Simulation summary

## In3NP2 [Imm2]
DFT (PBEsol) results
density: 5.382 g/cm³
mean distance to the nearest neighbour: 2.298 Å
lattice constant a: 3.936 Å
lattice constant b: 11.91 Å
lattice constant c: 5.536 Å
mean distance from the In site to its first shell of neighbours: 2.321 Å

## L10 AgPd [P4/mmm]
DFT (PBEsol) results
density: 11.47 g/cm³
mean distance to the nearest neighbour: 2.782 Å
mean distance from Ag to its 12 nearest neighbours: 2.799 Å
mean distance from Pd to its 12 nearest neighbours: 2.799 Å

## MoRu [R-3m]
DFT (PBEsol) results
density: 11.39 g/cm³
mean distance to the nearest neighbour: 2.728 Å
lattice constant a: 2.728 Å
lattice constant c: 13.37 Å
mean distance from the Mo site to its 12 nearest neighbours: 2.728 Å

## zinc blende cadmium(II) selenide [F-43m], -2.4% uniaxial strain along [001]
DFT (PBEsol) results
density: 5.654 g/cm³
mean distance to the nearest neighbour: 2.634 Å
shortest distance from Se to its first shell of neighbours: 2.634 Å
longest distance from Se to its first shell of neighbours: 2.634 Å
mean transverse strain: 0.998 %
experiment: unstrained CdSe (zincblende, F-43m): density = 5.74 g/cm³ (300 K)

## ordered AlSb<sub>0.75</sub>As<sub>0.25</sub> [P-43m]
DFT (PBEsol) results
density: 4.117 g/cm³
mean distance to the nearest neighbour: 2.567 Å
lattice constant a: 6.047 Å
mean distance from As to its 4 nearest neighbours: 2.514 Å
mean distance from Sb to its 4 nearest neighbours: 2.655 Å

## GaAl<sub>2</sub>P<sub>2</sub>As [I-4m2]
DFT (PBEsol) results
density: 3.412 g/cm³
mean distance to the nearest neighbour: 2.384 Å
lattice constant a: 3.909 Å
lattice constant c: 16.60 Å
mean distance from the Al site to its 4 nearest neighbours: 2.405 Å

## Al<sub>3</sub>HfB<sub>8</sub> [P6/mmm]
DFT (PBEsol) results
density: 5.445 g/cm³
mean distance to the nearest neighbour: 1.953 Å
lattice constant a: 6.063 Å
lattice constant c: 3.313 Å
mean distance from Hf to its 12 nearest neighbours: 2.429 Å
mean distance from Al to its 12 nearest neighbours: 2.404 Å

## fluorite-type scandium(II) hydride [Fm-3m]
DFT (PBEsol) results
density: 2.951 g/cm³
mean distance to the nearest neighbour: 2.047 Å
lattice constant a: 4.728 Å
mean distance from the Sc site to its 8 nearest neighbours: 2.047 Å
experiment: density = 2.851 g/cm³ (X-ray), a = 4.784 Å (fluorite, 298 K)

## LuVS4 [I41/amd]
r2SCAN meta-GGA results
density: 4.230 g/cm³
mean distance to the nearest neighbour: 2.235 Å
lattice constant a: 8.794 Å
lattice constant c: 7.191 Å
mean distance from the S site to its first shell of neighbours: 2.130 Å

## Nb<sub>3</sub>W<sub>5</sub> [R32]
DFT (PBEsol) results
density: 14.99 g/cm³
mean distance to the nearest neighbour: 2.620 Å
lattice constant a: 7.216 Å
lattice constant c: 8.830 Å
mean distance from the Nb site to its 14 nearest neighbours: 2.965 Å

## c-boron monoarsenide, +1.5% biaxial strain in the (001) plane
DFT (PBEsol) results
density: 5.137 g/cm³
mean distance to the nearest neighbour: 2.080 Å
shortest distance from B to its first shell of neighbours: 2.080 Å
longest distance from B to its first shell of neighbours: 2.080 Å
strain normal to the (001) plane: -0.777 %
experiment: unstrained BAs (zincblende, F-43m): density = 5.22 g/cm³ (300 K)

## gray tin (elemental tin), +0.75% biaxial strain in the (110) plane
r2SCAN meta-GGA results
density: 5.509 g/cm³
mean distance to the nearest neighbour: 2.850 Å
shortest distance from Sn to its first shell of neighbours: 2.850 Å
longest distance from Sn to its first shell of neighbours: 2.858 Å
strain normal to the (110) plane: -0.470 %
experiment: unstrained Sn (grey, diamond, Fd-3m): density = 5.75 g/cm³ (298 K)

## Hf3MoN4 [P-6m2]
DFT (PBEsol) results
density: 12.98 g/cm³
mean distance to the nearest neighbour: 2.212 Å
lattice constant a: 3.055 Å
lattice constant c: 10.88 Å
mean distance from the Mo site to its 6 nearest neighbours: 2.189 Å

## Ga<sub>2</sub>InSb<sub>3</sub> [I-4m2]
DFT (PBEsol) results
density: 5.615 g/cm³
mean distance to the nearest neighbour: 2.686 Å
lattice constant a: 4.421 Å
lattice constant c: 18.75 Å
mean distance from the Sb site to its 4 nearest neighbours: 2.708 Å

## beta-trilithium antimonide, +0.8% uniaxial strain along [110]
DFT (PBEsol) results
density: 3.452 g/cm³
mean distance to the nearest neighbour: 2.809 Å
shortest distance from Sb to its first shell of neighbours: 2.809 Å
longest distance from Sb to its first shell of neighbours: 2.819 Å
mean transverse strain: -0.145 %
experiment: unstrained Li3Sb (β, Fm-3m): density = 3.34 g/cm³ (X-ray density)

## BeZnSTe [R3m]
r2SCAN meta-GGA results
density: 4.545 g/cm³
mean distance to the nearest neighbour: 2.344 Å
lattice constant a: 3.907 Å
lattice constant c: 19.41 Å
mean distance from the Be site to its 4 nearest neighbours: 2.352 Å

## ceria (ceric oxide), -1% biaxial strain in the (001) plane
r2SCAN meta-GGA results
density: 7.222 g/cm³
mean distance to the nearest neighbour: 2.343 Å
shortest distance from O to its first shell of neighbours: 2.343 Å
longest distance from O to its first shell of neighbours: 2.343 Å
strain normal to the (001) plane: 0.600 %
experiment: unstrained CeO2 (fluorite, Fm-3m): density = 7.216 g/cm³ (299 K, X-ray density)

## ordered Cs<sub>0.25</sub>Na<sub>0.75</sub>F [Pm-3m]
DFT (PBEsol) results
density: 3.191 g/cm³
mean distance to the nearest neighbour: 2.624 Å
lattice constant a: 5.249 Å
mean distance from Cs to its 6 nearest neighbours: 2.624 Å
mean distance from Na to its 6 nearest neighbours: 2.624 Å

## zinc-blende GaN [F-43m]
DFT (PBEsol) results
density: 6.104 g/cm³
mean distance to the nearest neighbour: 1.948 Å
lattice constant a: 4.500 Å
mean distance from the N site to its 4 nearest neighbours: 1.948 Å
experiment: density = 6.02 g/cm³ (zinc blende, 300 K, X-ray density), a = 4.52 Å (β)

## AuAgMg<sub>2</sub>Sb<sub>2</sub> [P-4m2]
DFT (PBEsol) results
density: 7.351 g/cm³
mean distance to the nearest neighbour: 2.773 Å
mean distance from Ag to its 8 nearest neighbours: 2.806 Å
mean distance from Au to its 8 nearest neighbours: 2.790 Å

## Nb3In [Pm-3n]
r2SCAN meta-GGA results
density: 8.743 g/cm³
mean distance to the nearest neighbour: 2.732 Å
lattice constant a: 5.307 Å
mean distance from In to its 12 nearest neighbours: 2.967 Å
experiment: a = 5.303 Å (A15, high-pressure synthesised)

## CsN<sub>2</sub> [I4/mmm]
r2SCAN meta-GGA results
density: 3.447 g/cm³
mean distance to the nearest neighbour: 1.794 Å
lattice constant a: 4.609 Å
lattice constant c: 7.297 Å
mean distance from the N site to its first shell of neighbours: 1.155 Å

## RhRu<sub>3</sub> [Pm-3m]
r2SCAN meta-GGA results
remark: doubtful
density: 12.38 g/cm³

## AlTi<sub>3</sub>Ge [Pm-3m]
DFT (PBEsol) results
density: 4.084 g/cm³
mean distance to the nearest neighbour: 2.504 Å
lattice constant a: 4.624 Å
mean distance from the Ge site to its 6 nearest neighbours: 2.312 Å